Computed values

ZrNi₂Sb (P6₃/mmc, No. 194), Ni-site Pd, 1 out of 16 / SOGGA / density of states N(E) averaged over approximately EF ± 0.4 eV 0.605 states/eV per atom
Ni₅PdGe₃ (Amm2, No. 38) / GGA-PBEsol / density of states N(E) averaged over approximately EF ± 0.4 eV 0.473 states/eV per atom / alloy formation enthalpy from the P6̄2m parent compounds Pd₂Ge and Ni₂Ge 39.61 meV atom⁻¹